Simulation summary

Formula	Symmetry	Theory	Theoretical E_gap [eV]
LiZr2RhIrCuSn2	R3m	HSE06	0.95
rhombohedral AlSiTe3	#148	G0W0 with spin-orbit coupling	1.84
trigonal Li2Ti4O9	#165	HSE06	4.68
orthorhombic Si2(CN2)N2	#36	HSE06	5.64
rhombohedral Cu6HfTaTe7I	#160	HSE06	1.79
trigonal GeSbTe3	#162	HSE06	0.72
tetragonal Be2GeSiN4	#82	r2SCAN+rVV10	4.00
tetragonal CoRuSi3	#116	HSE06	0.00
cubic Be5Al3B4	#215	r²SCAN	0.00
Al6TeO12	R-3	HSE06	5.09
HfMo2O8	C2/m	HSE06	4.37
monoclinic LiSb3O8	#14	HSE06	3.18